Within DFT (r2SCAN), Ta substituting for Zr in HfZrN (space group Pmn21) (1 in 8) is found to have an energy of substitution of 0.65 eV.
Within DFT (LDA), a two-dimensional crystal of PbGe3S4 is found to have a Γ-point frequency of the computational cell's topmost phonon branch of 351.0 cm-1.